Calculated properties

revTPSS gives Ni6FeMn [P4/mmm] an electronic density of states near the Fermi level (within about 0.2 eV) of 0.629 states/eV per atom, a degree of spin polarisation around EF of -40.19 % and a maximum local spin moment of 3.389 Bohr magnetons.
SCAN gives tantalum monosulfide [P63/mmc] an electronic density of states near the Fermi level (within about 0.2 eV) of 0.571 states/eV per atom and a mean Fermi speed of 6.285 10⁵ m/s.
optB88-vdW predicts that Nb2TiZrN4 [R3m] (+2% biaxial strain in the (0001) plane) has an electronic density of states near the Fermi level (within about 0.2 eV) of 0.415 states/eV per atom.
DFT (PBEsol) gives Nb2CaPbO6 [P4/mmm] an electronic density of states near the Fermi level (within about 0.2 eV) of 0.329 states/eV per atom.
DFT (PBE) gives IrMoSi [F-43m] (on the lattice of MoCoSi) an electronic density of states near the Fermi level (within about 0.2 eV) of 0.616 states/eV per atom.
BLYP predicts that hcp palladium [P63/mmc] has an electronic density of states near the Fermi level (within about 0.2 eV) of 2.509 states/eV per atom and a mean Fermi speed of 2.175 10⁵ m/s.
r2SCAN+rVV10 predicts that PbOS [P4/nmm] (on the lattice of MoOS) has an electronic density of states near the Fermi level (within about 0.2 eV) of 0.463 states/eV per atom.
DFT (PBEsol) predicts that FeSc3Y3Sb2 [Amm2] (+2% uniaxial strain along [010]) has an electronic density of states near the Fermi level (within about 0.2 eV) of 1.060 states/eV per atom, an energy difference ΔE with respect to the unstrained lattice of 2.346 meV/atom and a uniaxial stress σ (positive in tension) of 1.571 GPa.
DFT (PBE) gives MoZr3C4 [C2/m] (+4.5% uniaxial strain along [001]) an electronic density of states near the Fermi level (within about 0.2 eV) of 0.366 states/eV per atom, an energy difference ΔE with respect to the unstrained lattice of 29.63 meV/atom and a uniaxial stress σ (positive in tension) of 16.75 GPa.
DFT (r2SCAN) gives NiRu [R-3m] (+2% biaxial strain in the (0001) plane) an electronic density of states near the Fermi level (within about 0.2 eV) of 1.235 states/eV per atom, a mean Fermi speed of 4.013 10⁵ m/s, an energy difference ΔE with respect to the unstrained lattice of 16.70 meV/atom and an avg. in-plane stress (+ = tension) of 10.73 GPa.
DFT-LDA predicts that PdNiGeSi [Pm] has an electronic density of states near the Fermi level (within about 0.2 eV) of 0.256 states/eV per atom.
rev-vdW-DF2 predicts that CdGePCl [P3m1] has an electronic density of states near the Fermi level (within about 0.2 eV) of 0.249 states/eV per atom.
DFT (PBEsol) gives CoVB2 [I-4m2] (at 5 GPa) an electronic density of states near the Fermi level (within about 0.2 eV) of 0.489 states/eV per atom.
PW91 predicts that Ni3PtCo3Fe [P4mm] has an electronic density of states near the Fermi level (within about 0.2 eV) of 1.035 states/eV per atom, a degree of spin polarisation around EF of -65.03 % and a maximum local spin moment of 2.756 Bohr magnetons.
revPBE gives Zr2SiN3 [P-3m1] (remark: doubtful: the average over energy may be far from the value at the Fermi level itself, and can even change the other way) an electronic density of states near the Fermi level (within about 0.2 eV) of 0.344 states/eV per atom.
DFT (r2SCAN) gives Zr2Hf2C3N [R-3m] (-1% biaxial strain in the (0001) plane) an electronic density of states near the Fermi level (within about 0.2 eV) of 0.142 states/eV per atom, an energy difference ΔE with respect to the unstrained lattice of 4.731 meV/atom and an avg. in-plane stress (+ = tension) of -5.908 GPa.
DFT (PBE) predicts that PdPt2IrSi4 [Pm] (+3% uniaxial strain along [001], other dimensions held) has an electronic density of states near the Fermi level (within about 0.2 eV) of 0.272 states/eV per atom, an energy difference ΔE with respect to the unstrained lattice of 11.51 meV/atom and a uniaxial stress σ (positive in tension) of 7.853 GPa.
PBE+D2 predicts that Ni6BSi2 [P-62m] (+1% biaxial strain in the (0001) plane, other dimensions held) has an electronic density of states near the Fermi level (within about 0.2 eV) of 0.473 states/eV per atom.
LDA (VWN) predicts that V3Ge [Pm-3n] (on the lattice of V3Sn) has an electronic density of states near the Fermi level (within about 0.2 eV) of 1.575 states/eV per atom.
DFT (PBE) gives VNbN2 [P4/mmm] an electronic density of states near the Fermi level (within about 0.2 eV) of 0.715 states/eV per atom and a mean Fermi speed of 4.796 10⁵ m/s.
GFN1-xTB (tight binding) predicts that Pt2TiSe6 [P-3m1] (+2.4% uniaxial strain along [1-100], other dimensions held) has an electronic density of states near the Fermi level (within about 0.2 eV) of 1.042 states/eV per atom, an energy difference ΔE with respect to the unstrained lattice of -1.351 meV/atom and a uniaxial stress σ (positive in tension) of 0.099 GPa.
DFT (r2SCAN) predicts that Ni2AuInSb [P3m1] has an electronic density of states near the Fermi level (within about 0.2 eV) of 0.377 states/eV per atom.
PW91 predicts that PbZrH3 [Cmcm] has an electronic density of states near the Fermi level (within about 0.2 eV) of 0.204 states/eV per atom.
DFT (r2SCAN) gives CuCd4P3 [P-6m2] (at 1 GPa) an electronic density of states near the Fermi level (within about 0.2 eV) of 0.252 states/eV per atom.